Formula  Space group  System  Method  Remark  Result
zinc-blende Si0.5Ge0.5  -  vanadium interstitial, an ordered alloy, charge +2, spin 3/2, about Td symmetry, nucleus: Si with 4 Ge at 2.40 Å, 6.07 Å from the atom with the most spin, mean of 12 alike  HSE06 hybrid DFT  -  spin density integrated over the atom's Voronoi cell 0.003 electrons; l = 1 component of the spin population in the atom's PAW sphere 0.001 electrons
(0001)-oriented α-Al2O3 with a hydroxylated surface (15.3 bridging OH sites/nm²)  -  band of the antisymmetric Si-C stretch of CH3 bonded to Si (mixed with the Al-O stretch of OH bonded to two Al; rock of CH3 bonded to Si; 2 modes per cell) at the reacting site before the step O-SiMe3* + AlMe3 → O-AlMe2* + SiMe4 (earlier: SiMe3(NMe2) binds at O-H and loses NMe2 as HNMe2), simulation cell of 1.4 nm²  DFT (PBEsol)  not checked against measurements; rough, from few k-points  sum of the two in-plane components of the infrared intensity per cell 53 km/mol
gaseous AsCl2(OEt)  -  name: dichloro(ethoxy)arsine  binary-encounter-Bethe (BEB) theory on Hartree-Fock orbitals with an ωB97M-V threshold  this method missed its lab check  peak electron-impact total ionization cross section (TICS) 15.7 Å²
AsH3 adsorbed on a free monolayer of WSe2  -  coverage 0.66 per nm², intact  r2SCAN+rVV10  not checked against measurements  E_slab+ads − E_slab − E_ads,free -0.19 eV
amorphous multicomponent oxide with In, Ga and Zn cations in a mole ratio of 2:1:3  -  In atom (bonded to 5 O; to 6 O without the defect; 2.16 Å from the defect) at an O vacancy (charge +2; the missing O was bonded to 3 In and 1 Zn; nearest metals Zn at 2.1 Å, In at 2.2 Å, In at 2.4 Å, In at 2.6 Å and In at 3.5 Å)  r2SCAN meta-GGA  such values missed their lab check, which had only other elements; a learned potential made the glass; includes a lasting rearrangement of the glass  C_Q(¹¹⁵In) 244 MHz; ηQ 0.20
clean tetragonal SrTiO3(001) with TiO2 as the outermost layer  -  etch step CCl4(g) → CCl3 (on 2 Ti) + Cl (on 1 Ti), where the CCl3 is held only through its Cl, with no bond from its C to the surface (CCl4 breaking its C-Cl bond), cell area 1.21 nm²  RPBE//r2SCAN+rVV10  not checked against measurements; a spin crossing wasn't calculated; the saddle may be that of another motion  barrier height measured from the adsorbed state 0.73 eV; energy of the transition state relative to the isolated reactants 1.05 eV; reverse barrier -0.05 eV; effective activation energy Ea,eff (largest uphill climb from any state to a later one) 1.11 eV
HBr-adsorbed anatase TiO2(001) (7.0 HBr/nm², initially bare)  -  reaction HBr(g) → HBr(surface, split or whole), cell area 1.28 nm²  RPBE//r2SCAN+rVV10  not checked against measurements; a rebuilt layer, which a real surface needn't reach; the starting surface has a lower form  integral reaction energy at this coverage, averaged from zero coverage -0.60 eV; mean reaction energy between 5.5 nm⁻² and this coverage -0.18 eV
reaction MoH* → Mo* + H* on Mo/Si-terminated tetragonal MoSi2(110)  -  -  harmonic transition-state theory on RPBE//rev-vdW-DF2  -  log10 k_fwd (s⁻¹) at 200 °C 10.0; log10 k_fwd (s⁻¹) at 300 °C 10.5; log10 k_fwd (s⁻¹) at 400 °C 10.9; log10 of the reverse reaction rate per site in s⁻¹ at unit coverages and 300 °C 12.8
hydroxylated monoclinic HfO2 (001) with a bridging OH density of 7.6 nm⁻²  -  reaction O-H* + O-ZnEt* → (O)2Zn* + C2H6 (later ligand exchange; following O-H* + ZnEt2 → O-ZnEt* + C2H6; the grafted Zn is bonded to two O and one OH of the surface), simulation cell of area 1.06 nm²  r2SCAN+rVV10  -  highest occupied level of the slab relative to the vacuum level before the reaction -5.94 eV; lowest unoccupied eigenvalue of the slab prior to the step (E_vac = 0) -2.37 eV; change in the supercell dipole moment along the outward surface normal from the pre-reaction surface to the TS 0.30 e Å
gaseous AlCl(OtBu)  -  name: (tert-butoxo)chloroaluminium  binary-encounter-Bethe (BEB) theory on G0W0 levels//ωB97X-D3(BJ)  not checked against measurements  electron impact energy at maximum σ_ion 72 eV
cleavage by aqueous HCl of the Ti–N bond in a Ti(OH)3-NHTi(OH)3 cluster modeling the oxidized surface of titanium nitride  -  microsolvated by 3 additional H2O, c(preassociated etchant) = 1 mol/L, entering ligand first adds to the metal center  LC-ωPBE-D3(BJ)/SMD//B3LYP-D4  this method missed its lab check; rough, as its top isn't a saddle; the metal has fewer neighbors than in many solids, so may react far more easily than its film; the metal may hold too few waters; ωB97M-V's barriers on metals are below measured ones; forms with a further bridge, which can be much lower, were left out  Gibbs energy of activation at 25 °C taken as the largest increase from the reactants or any preceding minimum 26.6 kJ mol⁻¹; lg(k/s⁻¹) per bond from Eyring theory at 25 °C and c(preassociated etchant) = 1 mol/L 8.1
2H-molybdenum disulfide  -  complex of a C-on-S substitution and a Cl-on-S substitution, 2H polytype, at the measured lattice, charge 0, C3v symmetry, local vibrational mode: the 2nd highest of 2  r2SCAN meta-GGA  -  change in harmonic wavenumber when the defect's carbon-12 atom is replaced by carbon-13 -20.8 cm^-1
rs-Zn0.67Mg0.33O with 4.17% In and 2.08% charge-compensating vacancies on the cation sites  -  relaxed lattice parameters and positions (zero stress), one Zn29Mg16In2O48 SQS, no configurational averaging  HSE06 on r2SCAN+rVV10 geometries  not checked against measurements  valence band offset relative to the wurtzite phase (anion-aligned) 0.07 eV; conduction band edge position relative to the wurtzite conduction band edge, aligned at the anions 0.60 eV
zinc-blende ZnSe  F-43m  B on Se's site, charge -1, 2 unpaired electrons, no free-carrier scattering, 1e20 defects/cm³  PBEsol (partly with r2SCAN force constants) + T-matrix and Boltzmann transport  the same calculation in r2SCAN missed its lab check on dopants that give free carriers; the defect's scattering is probably a little low; leaves out scattering by the defect's spin or reorientation; from a small supercell, whose images affect the defect strongly  κ_lat at 300 K with the defect modeled as a pure force-constant perturbation 14.1 W m-1 K-1
fourth transition state in the aqueous oxidation of the Ge-Si bond of GeH3-SiH3 (a cluster model of SiGe) by H2O2 with F⁻  -  3 further explicit waters, etchant at 1 mol/L, its parts already together, multistep oxidation; at this point: Ge-O forms and O-O breaks  B3LYP-D4/C-PCM  -  internuclear distance of the scissile Ge–Si bond to the leaving group 5.413 Å; imaginary frequency magnitude 567 cm^-1; r(Ge–O, forming) 2.837 Å; angle of the bond being formed to the leaving-group bond 24 °
amorphous In-Zn oxide (In:Zn = 5:1)  -  O atom (bonded to 4 In at 2.16 to 2.29 Å), defect-free, quenched sample 6  r2SCAN meta-GGA  such values missed their lab check; a learned potential made the glass; the sign means little, as η is near 1  ¹⁷O quadrupolar coupling constant C_Q 3.17 MHz; ηQ 0.95
α-germanium  -  complex of a substitutional In atom and a substitutional S atom, most stable configuration of each charge state  HSE06 hybrid DFT  -  (+1/0) thermodynamic transition level above the valence band edge 0.50 eV; rate of change with pressure of ET − EV for the (+1/0) level 18 meV/GPa; rate of change with pressure of EC − ET for the (+1/0) level 33 meV/GPa
otherwise H-passivated C(111) diamond surface  -  reaction B(CH3)3(g) → B(CH3)2* + CH3* (dissociative adsorption) at two neighbouring top atoms (bare C and bare C), surface supercell of 0.88 nm²  transition-state theory on rev-vdW-DF2//r2SCAN+rVV10  r2SCAN+rVV10 missed its lab check on barriers; a spin crossing wasn't calculated; a structure isn't fully relaxed; its electronic state is in doubt  log10 of the reaction rate per free site in s⁻¹ from the gas at 1 Torr and 700 °C 0.3; log10 of the reaction rate per free site in s⁻¹ from the gas at 1 Torr and 900 °C 0.2; log10 of the reaction rate per free site in s⁻¹ from the gas at 1 Torr and 1100 °C 0.1
heavily chlorine-doped GaN (P63mc, 2.78% of the nitrogen replaced, 1.2×10²¹ dopant atoms/cm³)  -  without spin-orbit coupling, periodic arrangement of neutral dopant atoms, undoped bulk r2SCAN cell dimensions  HSE06 on r2SCAN geometries  this method missed its lab check  band-filling shift of the absorption edge for as many electrons in the rigid bands of the dopant-free host 2.121 eV; m*_opt (undoped host, rigid bands, same electron concentration) 0.582 m₀; unscreened Drude plasma frequency of the pure host with equivalent rigid-band electron doping 2.41 eV
diffusion of the pair of substitutional Mg and a vacancy on Si sites along the (011) twin boundary in MnP-type NiSi  -  -  DFT (PBEsol)  not checked against measurements  energy of the defect at the boundary minus that of the same defect in bulk NiSi -0.42 eV
wurtzite aluminum nitride  -  complex of a Mg-on-Al substitution and a missing Al atom, charge -1, spin 3/2, about Cs symmetry, nucleus: N with 2 Al at 1.83 Å and 1 Mg at 2.02 Å, with the most spin  HSE06 hybrid DFT  -  a_iso(¹⁴N) 10.1 MHz; ¹⁴N anisotropic hyperfine constant b (A∥ = a + 2b) 11.8 MHz; ¹⁴N quadrupole coupling constant e²qQ/h 5.67 MHz; quadrupolar asymmetry parameter ηQ 0.16; spin density integrated over the atom's Voronoi cell 0.806 electrons; local s-channel spin population (PAW-sphere projection) 0.021 electrons
bare Ag(111) substrate  -  ordered monolayer of the phosphonic acid C11H26NO3P (R-PO(OH)2 → RPO3H* + ½ H2, R = 11-aminoundecyl), 4.63 molecules per square nanometre, with 1 in the computational cell  rev-vdW-DF2  this kind of calculation missed its lab check; such changes were mostly too negative  work function shift ΔΦ on coating -1.64 eV
β-silicon nitride  -  C-on-Si substitution, net spin moment: 1 μB for charge -1, 0 μB for charge -2  DD-r2SCAN  one charge is never the lowest (negative U); such barriers missed their lab check, and real ones can be far lower  classical barrier to electron trapping by the defect in charge state -1, from configuration-coordinate curves 0.04 eV; Marcus activation energy for electron capture by the defect in charge state -1 0.00 eV; non-radiative hole-capture barrier by Marcus theory, starting from charge state -2 1.11 eV
N2H4/monolayer WS2, freestanding  -  undissociated, 0.72 molecules/nm²  r2SCAN+rVV10  -  shortest non-bonded adsorbate N to surface S distance 3.28 Å; largest change in N-N bond length on adsorption -0.004 Å; largest adsorption-induced change in N-H bond length 0.003 Å
surface-bound CH3N(CH3)CHCH on aluminum-terminated NiAl(100)  -  -  r2SCAN+rVV10//rev-vdW-DF2  the same calculation in rev-vdW-DF2 missed its lab check  formation energy E_f with respect to gaseous CH4, NH3 and H2 2.63 eV
Ti-substituted ZrSi2(021) (Si-terminated, one Si → Ti, site depth 5.3 Å)  -  b > a > c, Ti off-site after relaxation  RPBE on rescaled rev-vdW-DF2 geometries  the same calculation in rev-vdW-DF2 missed its lab check on pure metals  energy to replace one silicon atom with titanium using the elemental solids as reservoirs 1.80 eV
periclase (magnesium oxide)  -  complex of a Li-on-Mg substitution and a Ti-on-Mg substitution, charge 0, spin 1/2, about Cs symmetry, nucleus: O with 1 Ti at 2.05 Å, 4 Mg at 2.06 to 2.11 Å and 1 Li at 2.21 Å, 2.05 Å from the atom with the most spin  PBEsol on HSE06 geometries  -  ¹⁷O isotropic hyperfine coupling constant 2.66 MHz; ¹⁷O anisotropic HFCC A_aniso (A∥ = A_iso + 2A_aniso) -5.07 MHz; e²qQ/h for ¹⁷O -0.88 MHz; spin density integrated over the atom's Voronoi cell 0.034 electrons
amorphous Ga-Zn oxide (Ga:Zn = 1:1)  -  O atom (bonded to 2 Ga and 1 Zn; 2.96 Å from the defect) at an O vacancy holding one H (charge -1; as H on metal; the missing O was bonded to 1 Ga and 3 Zn; nearest metals Ga at 1.8 Å, Zn at 2.6 Å, Zn at 2.6 Å, Zn at 2.7 Å and Ga at 2.8 Å)  r2SCAN meta-GGA  such values missed their lab check; a learned potential made the glass; metals trap two of the electrons; includes a lasting rearrangement of the glass  ¹⁷O quadrupolar coupling constant C_Q 5.96 MHz; ηQ 0.43
Ta2AlC  P6_3/mmc  Mn diffusing by the vacancy mechanism, occupying the Al lattice site, associated with a missing Al atom  r2SCAN meta-GGA  this method missed its lab check; diffusion in real samples may be far faster  activation energy of diffusion with equilibrium vacancies, referenced to bulk Al 3.95 eV
COOH on aluminum-terminated D0₂₃-structured ZrAl3(110)  -  -  rev-vdW-DF2  -  net Bader charge of the adsorbate -1.01 e; work-function difference between the surface with and without the adsorbate, one adsorbate per 1.47 nm² -0.29 eV; upper end of the adsorbate's harmonic vibrational spectrum 3475 cm^-1
m-zirconia  -  Ti-on-Zr substitution, net spin moment: 1 μB for charge +1, 0 μB for charge 0  DD-r2SCAN  the same atoms are lower as another defect; from an extrapolated curve; such values missed their lab check  reorganisation energy λ for q = +1, starting at the q = 0 equilibrium geometry 1.15 eV; HR factor, q = +1, starting at the q = 0 geometry 28
one B atom on free-standing pristine monolayer 1H-WSe2  -  -  r2SCAN+rVV10  r2SCAN+rVV10 missed the one such barrier measured; bonds of the sheet break open; a lower site may be missing; the top is no saddle, but the path's highest minimum; a trap on the path costs more to leave; only between two bound sites, not for getting free  sheet-crossing barrier Eb referenced to the landing site 0.00 eV